Simulation summary

WSiGe (Pmmn) by MACE-MPA-0 (machine-learned potential) => volume 14.4 Å³ per atom
wurtzite aluminum nitride (10$\bar{1}$0) surface, film 8.1 angstroms in thickness by HSE06@PBE => electron affinity χ 2.67 eV [experiment: AlN (wurtzite, P63mc): electron affinity 1.9 eV (298 K)]
Zr$_2$TiSe$_6$ (C2/m) by r2SCAN+D3(BJ) => mean spacing of neighbouring layers 6.116 Å
GeCSi6 (Cm) by GFN1-xTB (tight binding) => density of states N(E) averaged over approximately E$_F$ ± 0.4 eV 0.099 states/eV per atom, alloy formation enthalpy from the C2/m parent compounds GeSi$_3$ and CSi$_3$ -5.536 meV per atom